According to HSE06+D3(BJ), In2Ga2TeSe5 (space group Cm) has a highest zone-centre vibration of the computed cell of 287.4 cm⁻¹ and an energy of mixing from InGaSe3 and InGaTe3 in the Cmc21 structure of 3.368 meV/atom.

At the r2SCAN+D3(BJ)-ATM level, Bi$_4$TeSO$_{12}$ (space group C222) shows a highest zone-centre vibration of the computed cell of 1052 cm⁻¹.

According to r2SCAN, Rb$_2$Na$_2$MgZn$_3$P$_4$ (space group Fmm2) has a highest zone-centre vibration of the computed cell of 350.3 cm⁻¹.

At the SevenNet-0 (machine-learned potential) level, NiPtAl$_4$ (space group P4/mmm) shows a highest zone-centre vibration of the computed cell of 314.4 cm⁻¹ and an energy of mixing from PtAl2 and NiAl2 in the Fm-3m structure of 26.50 meV/atom.

At the r2SCAN+D3(BJ) level, scheelite calcium tungsten oxide shows a highest zone-centre vibration of the computed cell of 928.5 cm⁻¹.

According to r2SCAN, Cs$_2$Na$_3$LiF$_6$ (space group C2) has a highest zone-centre vibration of the computed cell of 412.8 cm⁻¹ and an energy of mixing from CsNa2F3 and CsLi2F3 in the Immm structure of 6.44 meV/atom.

According to HSE06, Ag$_4$TiTe$_2$S$_2$ (space group C2) has a highest zone-centre vibration of the computed cell of 388.9 cm⁻¹ and an energy of mixing from Ag4TiTe4 and Ag4TiS4 in the I-42m structure of 1.873 meV/atom.

At the HSE06+D3 level, Al$_2$SeSCl$_2$ (space group Pm) shows a highest zone-centre vibration of the computed cell of 583.3 cm⁻¹ and an energy of mixing from AlSCl and AlSeCl in the P3m1 structure of 2.573 meV/atom.

According to PBEsol, tantala (space group Pmmn) (+4.5% biaxial strain in the (001) plane) has a highest zone-centre vibration of the computed cell of 816.4 cm⁻¹, an energy relative to the unstrained cell of 86.56 meV/atom and a mean in-plane stress, positive in tension of 20.30 GPa.

According to r2SCAN, AuInTeSe (space group P1) has a highest zone-centre vibration of the computed cell of 221.3 cm⁻¹ and an energy of mixing from AuInTe2 and AuInSe2 in the P1 structure of 11.35 meV/atom.

At the PET-OMat-S (machine-learned potential) level, Y2ZrC3 (space group C2/m) shows a highest zone-centre vibration of the computed cell of 536.7 cm⁻¹.

According to r2SCAN, yttrium fluoroselenide (space group P4/nmm) has a highest zone-centre vibration of the computed cell of 323.8 cm⁻¹.